DFT results

At the OFR2 level, titanium on the thallium site in TlAgLi2Cl6 (R3) (1 in every 4 substituted) (remark: doubtful: it includes the strain energy of another functional's geometry) shows a substitution energy E_sub of -3.83 eV.
According to DFT (LDA), molybdenum on the tin site in 4H-SnS2 (1 in every 8 substituted) (remark: doubtful: it includes the strain energy of another functional's geometry) has a substitution energy E_sub of 0.24 eV.
According to DFT-r2SCAN, Sn substituting for S (site 1 of 3) in GeS2 (Fdd2) (1 in 24) (remark: doubtful: it relaxed to a cell whose proportions differ from the given one's by over 8%) has a substitution energy E_sub of 1.38 eV.
According to rMS-RPBEl, indium on the palladium site (site 1 of 4) in Al2Pd9V (P4/mmm) (1 in every 36 substituted) (remark: doubtful: it includes the strain energy of another functional's geometry) has a substitution energy E_sub of -0.58 eV.
At the DFT-HSE06 level, nickel on the zirconium site in ZrB2 (P-3m1) (1 in every 18 substituted) shows a substitution energy E_sub of 5.23 eV.
According to r2SCAN-L, bromine on the selenium site (site 3 of 3) in Sb2Se3 (P2_1/m) (1 in every 24 substituted) (remark: doubtful: it includes the strain energy of another functional's geometry) has a substitution energy E_sub of -0.62 eV.
At the PET-OMat-S (machine-learned potential) level, Ir substituting for Rh in RuRhAl2 (Fm-3m) (1 in 8) shows a substitution energy E_sub of 0.17 eV.
According to PET-OMAD-S (machine-learned potential), Al substituting for Sn (site 2 of 2) in TaPd12Sn3 (P4/mmm) (1 in 6) has a substitution energy E_sub of -0.63 eV.